Computed values

crystal & symmetry & functional & remark & result \\
\hline
indium gallium antimonide (InGa$_{5}$Sb$_{6}$) & Pmm2 & DFT-r2SCAN & without LO-TO splitting & maximum zone-center phonon frequency (no LO-TO splitting) 220 1/cm \\
barium strontium zirconium oxide (Ba$_{5}$SrZrO$_{8}$) & Immm & r2SCAN+D3(BJ) & - & electron band mass 0.67 m₀ \\